Computed values

With DD-RSH-CAM, we obtain for substitutional antimony on the sulfur site in zinc blende CdS a closest antimony–sulfur distance, charge state +5 of 2.43 Å, a Sb displacement from the ideal lattice site, charge state +5 of 2.07 Å, a closest antimony–sulfur distance, charge state +3 of 2.48 Å, a Sb displacement from the ideal lattice site, charge state +3 of 1.51 Å, a closest antimony–sulfur distance, charge state +1 of 2.51 Å and a Sb displacement from the ideal lattice site, charge state +1 of 0.74 Å. Calculations on one Kr atom on free-standing monolayer h-BN with a four-atom hole (one N and its three neighbours) whose 6 rim atoms are replaced by O with transition-state theory on r2SCAN+rVV10 (remark: not checked against measurements; rough, by a factor of ten or more; no tunnelling) yield a log10 of the permeation rate per pore in s⁻¹ from the gas at 1 bar and 25 °C of -28.6, a log10 of the frequency factor in s⁻¹ for passage through a single pore from the gas at 1 bar, 25 °C of 5.4, a log10 of the permeation rate per pore in s⁻¹ from the gas at 1 bar and 400 °C of -9.5 and a log10 of the frequency factor in s⁻¹ for passage through a single pore from the gas at 1 bar, 400 °C of 5.6. With r2SCAN meta-GGA, we obtain for an O atom (bonded to 2 In and 2 Zn; 3.21 Å from the defect) at interstitial H (charge +1; as a hydroxyl; nearest metals Zn at 2.6 Å, Ga at 2.7 Å, Zn at 2.8 Å, Zn at 2.8 Å and In at 2.9 Å) in amorphous In-Ga-Zn oxide (In:Ga:Zn = 5:1:6) (remark: not checked against measurements; a learned potential made the glass; without the cell's charged background, about 0.2 eV higher per unit of positive charge; with the core hole its sign may differ) an O 1s binding energy shift in the initial-state approximation, relative to the O mean in the pristine film of 0.31 eV and a ΔE_B(O 1s, initial state) with respect to the same site in the defect-free cell of 0.03 eV. Calculations on perovskite SrTiO3 with 1 Hf for Ti in 4 formula units ((001) film at -2% biaxial strain, space group P4, pseudocubic axes a ≤ b) with DFT-LDA (remark: the same calculation in PBEsol on the r2SCAN+rVV10 structure missed its lab check; for one orientation of the dopants) yield an optical dielectric constant along the a axis of 5.72, an ε_∞ along b of 5.72 and a high-frequency dielectric constant along c of 5.48. Calculations on cyclo-CH2CH2CH2CHCH adsorbed on Cu(111) with optB88-vdW//rev-vdW-DF2 (remark: the same calculation in rev-vdW-DF2 missed its lab check on binding energies) yield a ΔG_ads (harmonic approximation, 200 °C, 10 Pa) of 0.57 eV, a ΔG_ads (harmonic approximation, 300 °C, 10 Pa) of 0.82 eV and a ΔG_ads (harmonic approximation, 400 °C, 10 Pa) of 1.06 eV. With optB88-vdW//rev-vdW-DF2, we obtain for the reaction MoOBr3* → MoBr3* + O* on Mo/N-terminated β-Mo2N(001) (remark: the same calculation in rev-vdW-DF2 missed its lab check; a much lower path may exist; a reactant or product has no intact minimum) an activation barrier relative to the adsorbed reactant of 1.33 eV. Calculations on slip by 1/3[1-100] on the (0001) plane in Si (P63/mmc, No. 194) (glide-set slip) with PBEsol on r2SCAN geometries (remark: not checked against measurements) yield an unstable SFE with out-of-plane relaxation only of 1760 mJ/m² and a generalised stacking fault energy at complete slip, with relaxation restricted to the normal direction of -25.0 mJ/m². Calculations on OH neutral loss (GaCl(OH)⁻ → GaCl⁻, gas phase) with ωB97M-V//ωB97X-D3(BJ) (remark: not checked against measurements) yield a ΔE_diss(0 K) of 4.54 eV. Calculations on an oxygen vacancy defect paired with substitutional fluorine on the oxygen site in sapphire (Al2O3) (charge 0, spin 1/2, about C1 symmetry, nucleus: Al with 5 O at 1.88 to 2.01 Å, 2.71 Å from the atom with the most spin) with DD-PBE0 on HSE06 geometries (remark: the isotropic part lacks core polarization) yield an isotropic ²⁷Al HFCC of 478 MHz and a ²⁷Al dipolar hyperfine coupling b (A_∥ = a_iso + 2b) of 18.5 MHz. Calculations on gaseous Pt(PF3)2 (name: bis(trifluorophosphine)platinum) with binary-encounter-Bethe (BEB) theory on Hartree-Fock orbitals with an ωB97M-V threshold (remark: not checked against measurements; Hartree-Fock's electronic state may differ from DFT's) yield a peak value of the total electron ionisation cross-section Q_ion of 15.8 Å² and a peak position of the electron-impact ionization cross section of 101 eV. With RPBE, we obtain for TiN (Fm-3m, No. 225) (under [100] uniaxial tensile stress) (remark: past the first instability in r2SCAN) a Cauchy stress at 10% tensile strain of 27.1 GPa, a Cauchy stress at 12.5% tensile strain of 28.4 GPa, a Cauchy stress at 15% tensile strain of 28.2 GPa and a Cauchy stress at 17.5% tensile strain of 27.3 GPa. Calculations on a Zn atom (bonded to 4 O at 1.89 to 2.08 Å) in amorphous In-Ga-Zn oxide (In:Ga:Zn = 4:2:3) (defect-free, quenched sample 2) with HSE06 on r2SCAN geometries (remark: such values missed their lab check; a learned potential made the glass) yield a ⁶⁷Zn quadrupole coupling constant (C_Q) of -34.1 MHz. With RPBE on r2SCAN+rVV10 geometries, we obtain for Cu adatom on freestanding N-doped divacancy graphene with 4 N atoms substituted at the vacancy edge (remark: the same calculation in r2SCAN+rVV10 missed its lab check) an E_bind at the most favourable binding site, free-atom reference, positive when bound of 4.37 eV and an energy of the lowest-energy site referenced to the adatom on the pristine sheet of -4.47 eV. Calculations on a gallium vacancy defect paired with substitutional tin on the gallium site in InGaZnO4 (P2/m, No. 10) (Ga and Zn ordered in rows, charge -1, spin 1/2, about C1 symmetry, nucleus: Sn with 5 O at 1.94 to 2.06 Å, part of the defect, 4.01 Å from the atom with the most spin) with HSE06 hybrid DFT (remark: this charge is never the stable one) yield a Voronoi spin population of the atom of 0.000 electrons. With r2SCAN+rVV10, we obtain for wurtzite-structure AlN containing 8.33 at.% zinc and 8.33 at.% silicon relative to total cations (fully relaxed, single Al40Zn4Si4N48 SQS, single domain) (remark: this method missed its lab check) a d33 piezoelectric coefficient of 4.8 pm/V, a d31 piezoelectric coefficient of -2.0 pm/V, a d15 piezoelectric coefficient of -2.7 pm/V and a thin-film piezoelectric coefficient d33,f along c, substrate-clamped of 3.67 pm/V. Calculations on Mo3B2 (P4/mbm) with TASK (remark: not checked against measurements) yield an areal ballistic conductance for transport normal to the (001) plane of 0.791 ×10¹⁵ S/m², an areal ballistic conductance for transport normal to the (100) plane of 0.907 ×10¹⁵ S/m², an areal ballistic conductance for transport normal to the (110) plane of 0.877 ×10¹⁵ S/m², an areal ballistic conductance for transport normal to the (101) plane of 0.791 ×10¹⁵ S/m², an areal ballistic conductance for transport normal to the (111) plane of 0.803 ×10¹⁵ S/m² and a ballistic conductance per area, mean over all planes of 0.852 ×10¹⁵ S/m². Calculations on cyclo[C(CH2CH3)CH2CH2CHCH] adsorbed on Ru(0001) with rev-vdW-DF2 yield a net Bader charge of the adsorbate of -0.34 e, a work function change upon adsorption at one adsorbate per 1.02 nm² of -1.14 eV and a top harmonic vibrational frequency of the adsorbed species of 3024 1/cm. Calculations on an isolated neutral Ar–Cr atom pair (lowest-energy electronic solution found, classical scattering integral over the repulsive part of the pair potential, Cr impact on Ar at rest, energy as E_lab) with scalar-relativistic r2SCAN (remark: not checked against measurements) yield a nuclear stopping cross section at 230 eV of 373 eV Å², a nuclear stopping cross section at 690 eV of 639 eV Å², a nuclear stopping cross section at 2302 eV of 1070 eV Å² and a nuclear stopping cross section at 6905 eV of 1480 eV Å². With r2SCAN on r2SCAN+rVV10 geometries, we obtain for a surface N atom (bonded to H and Si, and to O of the adsorbate; 0.6 Å below the adsorbate-free surface's top heavy atom) beside adsorbed atomic O on a-Si3N4 with 4.3 NH2/nm² and 4.3 NH/nm² (adsorption density 0.86 nm⁻²) (remark: one small patch, and a learned potential made the glass; the surface is metastable, as it has a lower form; a bond of the surface opens; less sure, as electrons probably drifted into a level that the hole pulls down) a q_Bader(N) with the core hole (hole charge included) of -0.91 e. Calculations on a surface Ir atom (bonded to 9 Ir, and to C and Al of the adsorbate; 0.2 Å above the adsorbate-free surface's top heavy atom) beside intact adsorbed AlMe2Cl on bare Ir(111) surface (adsorption density 0.98 nm⁻²) with PBEsol ΔSCF on r2SCAN+rVV10 geometries (remark: its lab check passed, but had no case like this; partly dissociated, with a bond stretched by over 18%) yield an Ir 4f7/2 binding energy (referenced to the Fermi level, calibrated to one measured line) of 60.53 eV and an iridium 4f7/2 core-electron binding energy shift (ΔCEBE) from the same level in the substrate of -0.28 eV. Calculations on an O atom (bonded to 3 Ga; 2.78 Å from the defect) at an O vacancy holding two H (charge +2; as one H on metal and a hydroxyl; the missing O was bonded to 4 Ga; nearest metals Ga at 1.8 Å, Ga at 2.0 Å, Ga at 2.2 Å, Ga at 2.2 Å and Ga at 3.3 Å) in a-In-Ga-O (cation ratio In:Ga = 1:2) with HSE06 on r2SCAN geometries (remark: such values missed their lab check; a learned potential made the glass) yield a nuclear quadrupole coupling constant C_Q of ¹⁷O of 6.42 MHz. With optB88-vdW//rev-vdW-DF2, we obtain for SiCl2N(CH3)2* → N(CH3)2* + SiCl2* on Si-terminated C54-TiSi2(111) (remark: not checked against measurements) a ΔE of reaction with adsorbates at infinite separation of 0.44 eV. Calculations on C_Si + H near the 4H-SiC/SiO2 interface (polar faces) (5.8 Å deep in 4H-SiC, interface 1, Si-face (0001) 4H-SiC/SiO2) with TASK (remark: one site in one model; shallow levels aren't counted; the passivant doesn't stay bonded at the defect) yield a q(E_F = E_VBM), 4H-SiC of 1 e and a q(E_F = E_C), 4H-SiC of -1 e. Calculations on the reaction MoOCl4(g) + 7/2 SiH2I2(g) → MoSi2(s) + 5/6 SiCl4(g) + 2/3 SiClI3(g) + H2O(g) + 5 HI(g) with optB88-vdW//rev-vdW-DF2 (remark: this method missed its lab check, putting depositions too far uphill) yield a ZPE-uncorrected reaction energy (electronic energies only) of -0.04 eV, a Gibbs free energy of reaction at 200 °C and 1 bar partial pressure of each gas of -1.61 eV, a Gibbs free energy of reaction at 300 °C and 1 bar partial pressure of each gas of -1.92 eV and a Gibbs free energy of reaction at 400 °C and 1 bar partial pressure of each gas of -2.23 eV.